r2SCAN-D4//ωB97X-D3(BJ) run on gas-phase ion-pair formation e⁻ + GaCl2(SMe) → GaCl2⁻ + SMe⁺ (rearranged) + e⁻ (remark: not checked against measurements) finished: thermochemical threshold energy at 0 K = 8.20 eV
CCSD(T)//ωB97X-D3(BJ) run on gas-phase ion-pair formation e⁻ + Ge(NMe2) → Ge⁻ + NMe2⁺ (rearranged) + e⁻ (remark: not checked against measurements) finished: thermochemical threshold energy at 0 K = 7.69 eV
r2SCAN-D4//ωB97X-D3(BJ) run on gas-phase dissociative ionization e⁻ + Hdmap → CH3CH(CH2)OH + NMe2⁺ (rearranged) + 2 e⁻, parent molecule: 1-dimethylamino-2-propanol finished: thermochemical threshold energy at 0 K = 9.02 eV
PBE0-D3(BJ)//ωB97X-D3(BJ) run on gas-phase dissociative electron attachment e⁻ + Co(CO)2(NO)(NMe3) → Co(CO)2(NMe3)⁻ + NO (remark: not checked against measurements; the double hybrid and the other functionals disagree) finished: thermochemical threshold energy at 0 K = 1.68 eV
CCSD(T)//ωB97X-D3(BJ) run on gas-phase dissociative ionization e⁻ + SnMe3(iPr) → SnMe2(iPr) + CH3⁺ + 2 e⁻ (remark: not checked against measurements) finished: thermochemical threshold energy at 0 K = 12.80 eV
CCSD(T)//ωB97X-D3(BJ) run on gas-phase dissociative ionization e⁻ + Si(NEtMe)(OMe)2 → Si(OMe)2 + NEtMe⁺ (rearranged) + 2 e⁻ (remark: not checked against measurements) finished: thermochemical threshold energy at 0 K = 7.16 eV
PBE0-D3(BJ)//ωB97X-D3(BJ) run on Co(OAc)₂⁺ + OAc + 2e⁻ channel in electron ionization of gas-phase Co(OAc)₃ (remark: not checked against measurements) finished: thermochemical threshold energy at 0 K = 10.44 eV
r2SCAN-D4//ωB97X-D3(BJ) run on the gas-phase ion-pair formation e⁻ + BMe2(hfac) → BMe2⁺ + hfac⁻ + e⁻, hfac: hexafluoroacetylacetonato (remark: not checked against measurements) finished: thermochemical threshold energy at 0 K = 7.50 eV
CCSD(T)//ωB97X-D3(BJ) run on gas-phase dissociative ionization e⁻ + AlMe2(NEt2) → AlMe2 + NEt2⁺ (rearranged) + 2 e⁻ (remark: not checked against measurements) finished: thermochemical threshold energy at 0 K = 9.24 eV
CCSD(T)//ωB97X-D3(BJ) run on the gas-phase ion-pair formation e⁻ + FeF(CO)3 → Fe(CO)3⁺ + F⁻ + e⁻ (remark: not checked against measurements; some of this molecule's thresholds have a large triples correction; a ground state's spin is unsure) finished: thermochemical threshold energy at 0 K = 8.28 eV
CCSD(T)//ωB97X-D3(BJ) run on gas-phase negative ion formation via e⁻ + FeF₂(CO)₂ → FeF(CO)₂⁻ + F (remark: not checked against measurements; a large triples correction) finished: thermochemical threshold energy at 0 K = 2.77 eV
CCSD(T)//ωB97X-D3(BJ) run on gas-phase dissociative ionization e⁻ + GeCl2(SMe2) → GeCl(SMe2) + Cl⁺ + 2 e⁻ (remark: not checked against measurements) finished: thermochemical threshold energy at 0 K = 16.90 eV
CCSD(T)//ωB97X-D3(BJ) run on the gas-phase dissociative ionization e⁻ + SiCl3(StBu) → SiCl3⁺ + StBu + 2 e⁻ (remark: not checked against measurements) finished: thermochemical threshold energy at 0 K = 11.61 eV
ωB97M-V//ωB97X-D3(BJ) run on gas-phase dissociative ionization e⁻ + CoCp(CO)(NMe3) → Co(CO)(NMe3)⁺ + Cp + 2 e⁻ (remark: not checked against measurements; the double hybrid and the other functionals disagree; a ground state's spin is unsure) finished: thermochemical threshold energy at 0 K = 8.45 eV
PBE0-D3(BJ)//ωB97X-D3(BJ) run on the gas-phase dissociative ionization e⁻ + Te(NMe2)(OH) → Te(OH) + NMe2⁺ (rearranged) + 2 e⁻ (remark: not checked against measurements) finished: thermochemical threshold energy at 0 K = 7.79 eV
ωB97M-V//ωB97X-D3(BJ) run on the gas-phase dissociative ionization e⁻ + Pd(MeCp)(allyl) → Pd(MeCp) + allyl⁺ + 2 e⁻ (remark: not checked against measurements; far from the other functionals) finished: thermochemical threshold energy at 0 K = 10.83 eV
r2SCAN-D4//ωB97X-D3(BJ) run on gas-phase dissociative electron attachment e⁻ + SbCl2(OtBu) → SbCl(OtBu)⁻ + Cl (remark: not checked against measurements) finished: thermochemical threshold energy at 0 K = 2.09 eV
PBE0-D3(BJ)//ωB97X-D3(BJ) run on gas-phase dissociative electron attachment e⁻ + Pt(CO)2(py) → Pt(CO)(py)⁻ + CO, py: pyridine (remark: not checked against measurements) finished: thermochemical threshold energy at 0 K = -0.09 eV
CCSD(T)//ωB97X-D3(BJ) run on gas-phase dissociative ionization e⁻ + BMe3(PMe3) → BMe2(PMe3) + CH3⁺ + 2 e⁻ (remark: not checked against measurements) finished: thermochemical threshold energy at 0 K = 13.44 eV
CCSD(T)//ωB97X-D3(BJ) run on gas-phase ion-pair formation e⁻ + Zr(allyl)Cl3 → Zr(allyl)Cl2⁺ + Cl⁻ + e⁻ (remark: not checked against measurements) finished: thermochemical threshold energy at 0 K = 7.84 eV
B2GP-PLYP-D3(BJ)//ωB97X-D3(BJ) run on gas-phase ion-pair formation e⁻ + ScCp2(SH) → ScCp2⁺ + SH⁻ + e⁻ (remark: not checked against measurements) finished: thermochemical threshold energy at 0 K = 6.87 eV
ωB97M-V//ωB97X-D3(BJ) run on the gas-phase dissociative electron attachment e⁻ + PtCl2(PMe3) → PtCl2⁻ + PMe3 (remark: not checked against measurements) finished: thermochemical threshold energy at 0 K = -0.59 eV
B2GP-PLYP-D3(BJ)//ωB97X-D3(BJ) run on the gas-phase ion-pair formation e⁻ + Ti(NMe2)3(OSiH3) → Ti(NMe2)3⁺ + SiH3O⁻ + e⁻ (remark: not checked against measurements) finished: thermochemical threshold energy at 0 K = 7.77 eV
CCSD(T)//ωB97X-D3(BJ) run on gas-phase dissociative ionization e⁻ + La(tBu)Cl2 → La(tBu)Cl + Cl⁺ + 2 e⁻ (remark: not checked against measurements) finished: thermochemical threshold energy at 0 K = 18.22 eV
B2GP-PLYP-D3(BJ)//ωB97X-D3(BJ) run on gas-phase dissociative electron attachment e⁻ + Mg(NH2)(NHtBu) → Mg(NHtBu)⁻ + NH2 (remark: not checked against measurements) finished: thermochemical threshold energy at 0 K = 2.56 eV
PBE0-D3(BJ)//ωB97X-D3(BJ) run on gas-phase dissociative electron attachment e⁻ + MnCp(CO)(PH3) → MnCp(PH3)⁻ (as loosely held pieces) + CO (remark: not checked against measurements; a ground state's spin is unsure) finished: thermochemical threshold energy at 0 K = 0.68 eV
B2GP-PLYP-D3(BJ)//ωB97X-D3(BJ) run on the gas-phase dissociative ionization e⁻ + TeMe(NHtBu) → Te(NHtBu) + CH3⁺ + 2 e⁻ (remark: not checked against measurements) finished: thermochemical threshold energy at 0 K = 11.84 eV
r2SCAN-D4//ωB97X-D3(BJ) run on the gas-phase dissociative electron attachment e⁻ + NbPhCl4 → NbPhCl3 + Cl⁻ (remark: not checked against measurements) finished: thermochemical threshold energy at 0 K = -0.23 eV
PBE0-D3(BJ)//ωB97X-D3(BJ) run on gas-phase dissociative ionization e⁻ + MnCp(C2H4)(CO)2 → MnCp(C2H4)(CO) + CO⁺ + 2 e⁻ (remark: not checked against measurements; the double hybrid and the other functionals disagree; a ground state's spin is unsure) finished: thermochemical threshold energy at 0 K = 15.42 eV
PBE0-D3(BJ)//ωB97X-D3(BJ) run on gas-phase dissociative ionization e⁻ + SbMe2(OSiMe3) → SbMe2⁺ + OSiMe3 + 2 e⁻ (remark: not checked against measurements) finished: thermochemical threshold energy at 0 K = 11.08 eV
CCSD(T)//ωB97X-D3(BJ) run on the gas-phase dissociative ionization e⁻ + TeMe(OSiMe3) → TeMe + OSiMe3⁺ (rearranged) + 2 e⁻ (remark: not checked against measurements) finished: thermochemical threshold energy at 0 K = 8.87 eV
r2SCAN-D4//ωB97X-D3(BJ) run on gas-phase dissociative ionization e⁻ + Se(NHMe)(NEtMe) → Se(NEtMe) + NHMe⁺ (rearranged) + 2 e⁻ (remark: not checked against measurements) finished: thermochemical threshold energy at 0 K = 7.95 eV